Simulation summary

Compound, Space group, Theory, Permittivity at 633 nm (ε1), Permittivity at 633 nm (ε2)
Cu3Sb, Fm-3m, r2SCAN meta-GGA, -1.6, 46
tetragonal NpBiCeN2, I4mm, r2SCAN meta-GGA, 1.6, 12
Ca2Au5Ge2, P4/mmm, r2SCAN meta-GGA, -6.4, 14
rhombohedral Al3MnY2, R-3m, r2SCAN meta-GGA, -4.4, 19